Task: estimate the GGA-PBEsol result for the neutral Vac_Au defect in AuTl2 (No. 140) (24-atom cell).
Answer: density of states N(E) averaged over approximately EF ± 0.4 eV 0.441 states/eV per atom

Task: estimate the r2SCAN meta-GGA result for AgAlTe2 (R-3m) (remark: doubtful).
Answer: density of states N(E) averaged over approximately EF ± 0.4 eV 0.250 states/eV per atom